Task: estimate the r2SCAN+rVV10 result for N1 O3 Tl1 in Pnma, No. 62 (remark: without LO-TO splitting).
Answer: maximum zone-center phonon frequency (no LO-TO splitting) 1395 cm^-1

Task: estimate the r2SCAN+rVV10 result for O7 S1 Te2 in Pmn2₁, No. 31 (remark: without LO-TO splitting).
Answer: maximum zone-center phonon frequency (no LO-TO splitting) 1176 cm^-1

Q: What does HSE06+D3 give for CdAsO2Cl in P1 (remark: without LO-TO splitting)?
A: The maximum zone-center phonon frequency (no LO-TO splitting) is 771 cm^-1.

Task: estimate the r2SCAN meta-GGA result for B1 C4 Co1 N4 in C2/c, No. 15 (remark: without LO-TO splitting).
Answer: maximum zone-center phonon frequency (no LO-TO splitting) 2259 cm^-1

Task: estimate the PBEsol+U result for Cl6 Li1 Mn1 V1 in P312, No. 149 (remark: relaxed again to a c axis 8% longer than its try's; without LO-TO splitting).
Answer: maximum zone-center phonon frequency (no LO-TO splitting) 336 cm^-1

Q: What does r2SCAN+D4 give for Cl9 H3 Sb4 in Pm, No. 6 (remark: without LO-TO splitting)?
A: The maximum zone-center phonon frequency (no LO-TO splitting) is 1920 cm^-1.

Task: estimate the r2SCAN+D4 result for Bi1 Cl3 in Pnma, No. 62 (remark: without LO-TO splitting).
Answer: maximum zone-center phonon frequency (no LO-TO splitting) 308 cm^-1

Task: estimate the r2SCAN meta-GGA result for Na3ZnO(PO4) in Pna21 (remark: without LO-TO splitting).
Answer: maximum zone-center phonon frequency (no LO-TO splitting) 1084 cm^-1

Task: estimate the HSE06 hybrid DFT result for TlBa2NbO6 in R-3 (remark: without LO-TO splitting).
Answer: maximum zone-center phonon frequency (no LO-TO splitting) 792 cm^-1

Q: What does PBEsol+U give for Ca2NiSbO6 in P-1 (remark: without LO-TO splitting)?
A: The maximum zone-center phonon frequency (no LO-TO splitting) is 654 cm^-1.